First-principles data

At the r2SCAN level, ScNi₄Si₃ in Cm, monoclinic shows a formation enthalpy of -0.67 eV/atom.
At the r2SCAN level, Hf5Fe2Cu in Cm shows a formation enthalpy of -0.06 eV/atom.
According to r2SCAN, LiAg2F6 in C2/c has a formation enthalpy of -1.66 eV/atom.
At the r2SCAN+rVV10 level, MgMn₂Te₃ in P6₃/mcm, hexagonal shows a formation enthalpy of -0.69 eV/atom.
At the r2SCAN level, Sc₂Sn in I4/mmm, tetragonal shows a formation enthalpy of -0.64 eV/atom.
At the r2SCAN+rVV10 level, ZrMo₂O₇ in P2₁/c, monoclinic shows a formation enthalpy of -2.60 eV/atom.
According to r2SCAN+rVV10, Al₅Sb₄P in P2₁, monoclinic has a formation enthalpy of -0.31 eV/atom.
According to r2SCAN+U, CuCd₃O₄ in Pm, monoclinic has a formation enthalpy of -1.06 eV/atom.
At the r2SCAN level, Au2Ga2SiO4 in P1 shows a formation enthalpy of -1.75 eV/atom.
At the r2SCAN+rVV10 level, CsBi₂VO₆ in P-1, triclinic shows a formation enthalpy of -1.95 eV/atom.
At the r2SCAN level, GdIn3O6 in I212121 shows a formation enthalpy of -2.28 eV/atom.
At the r2SCAN level, Co₃Pd₅O₈ in R-3m, rhombohedral shows a formation enthalpy of -0.88 eV/atom.
According to r2SCAN, Ta₅B₃ in I4/mcm, tetragonal has a formation enthalpy of -0.60 eV/atom.
According to r2SCAN+U, Fe2NF3 in P21/c has a formation enthalpy of -1.60 eV/atom.
According to r2SCAN+rVV10, Ag₂Cu₂O₃ in I4₁/amd, tetragonal has a formation enthalpy of -0.52 eV/atom.
At the r2SCAN+rVV10 level, YCr₂As₃ in P6₃/mmc, hexagonal shows a formation enthalpy of -0.84 eV/atom.
At the r2SCAN+rVV10 level, ZnIn2SnO6 in Pcca shows a formation enthalpy of -1.85 eV/atom.
According to r2SCAN+rVV10, Sc₂Te₂Se in C2/c, monoclinic has a formation enthalpy of -1.61 eV/atom.
According to r2SCAN, SrGePN₃ in Pna2₁, orthorhombic has a formation enthalpy of -0.78 eV/atom.
According to r2SCAN, CaGeP₂ in I-42d, tetragonal has a formation enthalpy of -0.64 eV/atom.
At the r2SCAN level, MnCo₄Ru₂B₅ in P-3m1, trigonal shows a formation enthalpy of -0.03 eV/atom.
According to r2SCAN+rVV10, V₃Sb₄ in C2/m, monoclinic has a formation enthalpy of -0.18 eV/atom.
At the r2SCAN level, Ru₆Si in P2₁/m, monoclinic shows a formation enthalpy of -0.07 eV/atom.
At the r2SCAN+rVV10 level, LaScC₂ in Pnma, orthorhombic shows a formation enthalpy of -0.35 eV/atom.
At the r2SCAN level, beta-cristobalite aluminum phosphate in F-43m, cubic shows a formation enthalpy of -2.83 eV/atom. In experiments on AlPO4 (berlinite, P3121), the formation enthalpy is -1692 kJ/mol (298 K).
At the r2SCAN+U level, Mg₄NiMn₃O₈ in C2/m, monoclinic shows a formation enthalpy of -2.40 eV/atom.
According to r2SCAN, FeNi4Ga6 in Immm has a formation enthalpy of -0.29 eV/atom.
At the r2SCAN level, Zr₃Mo₂Co₂Si₂ in Amm2, orthorhombic shows a formation enthalpy of -0.48 eV/atom.
At the r2SCAN+rVV10 level, Ir₂WO₇ in P2₁/c, monoclinic shows a formation enthalpy of -1.45 eV/atom.
At the r2SCAN+U level, NiAl₂GeO₆ in R3, rhombohedral shows a formation enthalpy of -2.50 eV/atom.
At the r2SCAN+rVV10 level, Sb₂SiSe₇ in P1, triclinic shows a formation enthalpy of -0.21 eV/atom.
At the r2SCAN level, YCu₂Si in I4/mmm, tetragonal shows a formation enthalpy of -0.30 eV/atom.